Calculated properties

Rb–Hg pair (neutral atoms, isolated), lowest state found, φ defined by V(r) = (Z_1Z_2e²/4πε_0r)φ(r)
functional: scalar-relativistic r²SCAN
remark: not checked against measurements
screening function χ at an internuclear separation of 2.4 Å: 0.000123
screening function χ at an internuclear separation of 2.6 Å: 7.1e-05
screening function χ at an internuclear separation of 2.8 Å: 3.79e-05
screening function χ at an internuclear separation of 3 Å: 1.7e-05
screening function χ at an internuclear separation of 3.25 Å: 1.87e-06
screening function χ at an internuclear separation of 3.5 Å: -5.67e-06

Zn-Zr co-doped wurtzite AlN with 8.33% Zn and 8.33% Zr on the cation sites, (0001) thin film under -1% biaxial strain, one quasirandom Al40Zn4Zr4N48 supercell
functional: r²SCAN+rVV10
volume/cation: 21.45 Å^3
c/a ratio: 1.611
average internal structural parameter u: 0.3818
average in-plane stress (positive = tensile, negative = compressive): -4.3 GPa

NH3* → NH2* + H* on Mo(110) precovered with 10.7 O/nm², slab cell with a surface area of 1.12 nm²
functional: RPBE//rev-vdW-DF2
remark: not checked against measurements; the layer rearranges into a lower form than its reference; the layer has a lower arrangement that the search missed
ΔE_r (each adsorbed species calculated separately): -0.05 eV

RP-phase Sr3Ti2O7, (001) film clamped to the lattice of SrVO3, space group Ccce, the ideal Ruddlesden-Popper cell's axes a ≤ b
functional: LDA
remark: the same calculation in r2SCAN+rVV10 missed its lab check; r2SCAN+rVV10 missed a lab check of how strain shifts anatase's soft mode
soft-mode frequency along the a axis: 125 cm-1
frequency of the soft mode polarized along b: 125 cm-1
c-axis soft-mode frequency: 213 cm-1
Δε_soft/ε_ion along a: 0.10
soft-mode fraction of the ionic dielectric tensor component ε_ion,bb: 0.10
relative contribution of the soft mode to the lattice dielectric constant along c: 0.35